Simulation summary

compound; space group; system; method; result
Ta3WIr4; Pmmm; (112) surface, ending in Ta3WIr4 over Ta3WIr4; r²SCAN; electron work function 4.7 eV
CsGaCl4; Pnma; (001) surface, ending in Cl over Cl and CsCl2, from the bulk band edges; HSE06; electron affinity χ 2.6 eV